Simulation summary

## bare RuO2(110), ordered monolayer of the carboxylic acid C19H38O2 (R-COOH → RCOO* + H*, R = octadecyl, H* on a surface anion), 3.4 molecules per nm², 2 per cell
r2SCAN+rVV10 on rev-vdW-DF2 geometries results
remark: not checked against measurements; r2SCAN+rVV10's magnetism here may be an artefact; without spin, though the layer may be magnetic
reaction energy per molecule (from the uncoated surface and the gas, negative if favourable): -3.99 eV

## bare Cu(100), ordered monolayer of the sulfonic acid C6H6O3S (R-SO3H → RSO3* + ½ H2, R = phenyl), 4.51 molecules per nm², 2 per cell
rev-vdW-DF2 results
remark: not checked against measurements
reaction energy per molecule (from the uncoated surface and the gas, negative if favourable): -1.63 eV
reaction energy per area (from the uncoated surface and the gas, negative if favourable): -7.3 eV/nm²
work function of the uncoated surface: 4.81 eV

## clean Ir(111), ordered monolayer of the thiol C11H24S (R-SH → RS* + ½ H2, R = undecyl), areal density 5.24 nm⁻², 1-molecule supercell
rev-vdW-DF2 results
remark: not checked against measurements; a thicker slab probably binds a little more strongly
reaction energy per molecule (from the uncoated surface and the gas, negative if favourable): -2.43 eV
reaction energy per area (from the uncoated surface and the gas, negative if favourable): -12.7 eV/nm²

## uncoated RuAl(110) substrate, ordered monolayer of the phosphonic acid C12H11O3P (R-PO(OH)2 → RPO3H* + ½ H2, R = biphenyl-4-yl), areal density 3.19 nm⁻², 2-molecule supercell
optB88-vdW on rev-vdW-DF2 geometries results
remark: not checked against measurements; r2SCAN+rVV10's magnetism here may be an artefact
reaction energy per molecule (from the uncoated surface and the gas, negative if favourable): -2.94 eV

## clean rutile TiO$_2$(110) slab, ordered monolayer of the amine C10H6F17N (R-NH2 → RNH2*, R = 1H,1H,2H,2H-perfluorodecyl), areal density 2.61 nm⁻², 1-molecule supercell
optB88-vdW on rev-vdW-DF2 geometries results
remark: not checked against measurements; sensitive to the slab's thickness
reaction energy per molecule (from the uncoated surface and the gas, negative if favourable): -2.61 eV

## clean wurtzite ZnO(10$\bar{1}$0), ordered monolayer of the amine C4H11N (R-NH2 → RNH2*, R = butyl), areal density 4.47 nm⁻², 3-molecule supercell
BEEF-vdW on rev-vdW-DF2 geometries results
remark: not checked against measurements
reaction energy per molecule (from the uncoated surface and the gas, negative if favourable): -1.17 eV

## pristine m-ZrO$_2$($\bar{1}$11), ordered monolayer of the thiol C6H5F9S (R-SH → RS* + H*, R = 1H,1H,2H,2H-perfluorohexyl, H* on a surface anion), areal density 2.25 nm⁻², 1-molecule supercell
rev-vdW-DF2 results
remark: not checked against measurements
reaction energy per molecule (from the uncoated surface and the gas, negative if favourable): -1.92 eV
reaction energy per area (from the uncoated surface and the gas, negative if favourable): -4.3 eV/nm²

## clean Rh(111), ordered monolayer of the carboxylic acid C9H18O2 (R-COOH → RCOO* + ½ H2, R = octyl), areal density 4.6 nm⁻², 2-molecule supercell
BEEF-vdW on rev-vdW-DF2 geometries results
remark: not checked against measurements
reaction energy per molecule (from the uncoated surface and the gas, negative if favourable): -0.97 eV
work function of the uncoated surface: 5.36 eV